Computed values

Sc2ZrN (Immm) by DFT-r2SCAN → spectral width of the hyperbolic regime 0.00 eV, average interband ε₂ between 800 and 2500 nm 22
La5Ag4In (P4/mmm) by DFT-r2SCAN → spectral width of the hyperbolic regime 0.00 eV, average interband ε₂ between 800 and 2500 nm 32